Simulation summary

Crystal	Symmetry	System	Method	Work function [eV]
ThNi₂B₂C (101)	I4/mmm, no. 139	Th termination above Ni	DFT (r2SCAN)	2.6
Ti₄SiN₃ (0001)	P6₃/mmc, no. 194	Ti termination above N	DFT (r2SCAN)	4.8